{"compound": "ordered Cu3Ga0.5Al0.5", "space_group": "P-6m2", "method": "DFT (r2SCAN)", "shear modulus of elasticity [GPa]": 53.2, "Young's modulus [GPa]": 143, "lateral contraction ratio ν": 0.34, "crystal density [g cm⁻³]": 8.20, "K [GPa]": 150, "A^U": 0.41}
{"compound": "CaCu2Zn4", "space_group": "I4/mmm", "method": "DFT (r2SCAN)", "product of resistivity and electron mean free path along the least favourable axis [×10⁻¹⁶ Ω m²]": 13.0}
{"compound": "CePuAs2", "space_group": "P4/mmm", "method": "r2SCAN+rVV10", "σ_abs/V for a small spherical nanoparticle in water at λ = 400–700 nm [μm²/μm³]": 13, "σ_abs/V for a small spherical nanoparticle in water at λ = 700–1350 nm [μm²/μm³]": 4.9}
{"compound": "ordered Sr0.75Ca0.25O", "space_group": "Cmmm", "method": "DFT (r2SCAN)", "EFG tensor eigenvalue V_zz for Ca [×10²¹ V/m²]": 0.57, "Ca quadrupolar asymmetry parameter η_Q": 0.42, "Ca quadrupolar coupling constant C_Q (absolute value) [MHz]": 0.560, "highest pure quadrupole resonance frequency of calcium [MHz]": 0.118}
{"compound": "CsGdCrS3", "space_group": "Cmcm", "method": "hybrid DFT (HSE06)", "theoretical band gap [eV]": 2.19}
{"compound": "YTiRh2", "space_group": "P4/mmm", "method": "DFT (r2SCAN)", "σ_abs/V for a small spherical nanoparticle in water at λ = 400–700 nm [μm²/μm³]": 13, "σ_abs/V for a small spherical nanoparticle in water at λ = 700–1350 nm [μm²/μm³]": 5.8}
{"compound": "Mg2Ni3Si2", "space_group": "Pmma", "method": "DFT (r2SCAN)", "⟨q_Bader⟩(Mg) [e]": 1.61, "⟨q_Bader⟩(Ni) [e]": -0.80, "⟨q_Bader⟩(Si) [e]": -0.41}
{"compound": "Tb2FeC4", "space_group": "Ibam", "method": "DFT (r2SCAN)", "remark": "metallic, and in good metals electrons carry most of the heat", "B/G ratio": 2.21, "longitudinal sound velocity v_L [km/s]": 5.63, "transverse speed of sound [km/s]": 2.99, "mean sound speed [km/s]": 3.34, "T_Debye [K]": 423, "glass limit of κ_lat [W/(m K)]": 1.2}